The etch step *NbF2 + *F → NbF3(g) (the Nb is an adatom, and takes F from the terrace) on Nb(110) with 3.3 F per nm² on its terrace (1.23 nm² cell) was studied in r²SCAN+rVV10 (remark: not checked against measurements), where its energy change of the surface reaction up to the adsorbed products, without desorption equals 0.64 eV.
a stack of α-In2Se3-type In2S3 (fourfold side up), α-In2Se3-type In2S3 (fourfold side up) and α-In2Se3-type In2S3 (fourfold side down) (bottom to top) in AcBbA BaCcB CaAbC stacking (stacking order: bottom → top, anions: uppercase) was studied in LDA (remark: not checked against measurements; rough, as the gap is nearly or fully closed), where its vdW gap d_vdW between layers 1 and 2 from the bottom (atomic plane to atomic plane) equals 2.852 angstrom and its vdW gap d_vdW between layers 2 and 3 from the bottom (atomic plane to atomic plane) equals 2.824 angstrom.
Within PBEsol ΔSCF on r²SCAN+rVV10 geometries, a C atom (in C12H33N4Zr; bonded to 3 H and C; C-C 1.51 Å) of reacted Zr(NEtMe)4 (turned into C12H33N4Zr (with H from the slab, on O)) on α-SiO2(0001) (quartz) with 9.7 geminal Si–OH groups per nm² (surface coverage 0.70 nm⁻²) (remark: not checked against measurements; other products may be lower) is found to have a core-level C 1s binding-energy shift (relative to C bonded to 3 H and C in gaseous Zr(NEtMe)4) of 0.55 eV.
Within RPBE//rev-vdW-DF2, the elementary step cyclo[CCH(O)CH2CH2CCHCH2CH]* + O* -> cyclo[CCH(O)CH2CH2CCHCHCH]* + OH* on the Rh(211) surface is found to have an activation barrier with respect to the separately adsorbed reactants of 1.51 eV.
gaseous BCl2(NHMe) was studied in PBE0-D3(BJ), where its B-Cl internuclear separation (center-ligand) equals 1.762 angstrom, its B-N internuclear separation (center-ligand) equals 1.383 angstrom, its IAO atomic charge at the B center equals 0.24 e and its Bader charge of the central B atom equals 2.13 e.
a parallel bilayer van der Waals heterostructure of SnSe2 on ZrSe2 undergoing interlayer sliding from AbC AbC to AbC BcA (atomic planes listed from the bottom, A/B/C for anions, layers strained to share one in-plane unit cell) was studied in optB86b-vdW (remark: not checked against measurements; sensitive to the choice of valence shells), where its interlayer binding energy (in AbC AbC stacking) equals 22.07 meV/Å², its sliding barrier (out of AbC AbC stacking) equals 28.89 meV per unit cell, its sliding barrier per area (out of AbC AbC stacking) equals 2.315 meV/Å², its sliding barrier (out of AbC BcA stacking) equals 5.85 meV per unit cell and its peak interlayer shear stress (out of AbC AbC stacking) equals 430 MPa.
Within PW6B95-D3(BJ)//ωB97X-D3(BJ), the gas-phase oxidative addition CuCl + NH3 → CuH(NH2)Cl (remark: the same calculation in ωB97M-V missed its lab check on transition metals' reaction enthalpies; a species has a lower, rearranged form; a species is a high-lying triplet, not what would really form) is found to have an enthalpy change from reactants to products at 298 K of 199.3 kJ/mol.
Within harmonic transition-state theory on r²SCAN+rVV10//rev-vdW-DF2, dissociation of adsorbed CNH into CN* and H* on Si-terminated t-MoSi2(112) (tetragonal) (remark: the same calculation in rev-vdW-DF2 missed its lab check on barriers) is found to have a 200 °C forward rate constant, log10(k/s⁻¹) of 2.2, a 300 °C forward rate constant, log10(k/s⁻¹) of 4.4, a 400 °C forward rate constant, log10(k/s⁻¹) of 5.9 and a log10 of the backward rate constant in site⁻¹ s⁻¹ at 300 °C and unit coverages of -0.3.
anatase SnO2 (stress-free, space group I41/amd) was studied in r²SCAN+rVV10 (remark: not checked against measurements), where its average bond length dav of Sn equals 2.059 angstrom and its effective number of nearest neighbors around Sn equals 6.
near-interface V_N, Si3N4 on the polar faces of GaN (5.3 Å into amorphous Si3N4 from interface 2 (N face, (000-1), of GaN), site bonded to 3 Si) was studied in TASK (remark: one site in one model; shallow levels aren't counted; includes a wider rearrangement of the stack; the defect moves or rebonds away from this site), where its q(EF = E_VBM), GaN equals 3 e and its stable defect charge state at EF = EC of GaN equals -1 e.
An O atom (in C3H5O2; bonded to C, and to Al of the surface) of reacted EtCOOH (split into C3H5O2 (on Al) and H (on O)) on bare (0001) surface of α-Al2O3 (surface coverage 0.73 nm⁻²) was studied in HSE06 ΔSCF on r²SCAN+rVV10 geometries (remark: not checked against measurements; other products may be lower), where its core-level O 1s binding-energy shift (relative to O bonded to C in gaseous EtCOOH) equals -0.61 eV.
Within optB88-vdW//rev-vdW-DF2, CH3C(O)CHC(CH2)O* → CH3C(O)CHCCH2* + O* on Al/Sc-terminated Al3Sc(111) (remark: the same calculation in rev-vdW-DF2 missed its lab check) is found to have a barrier height from the adsorbed reactant to the transition state of 0.41 eV.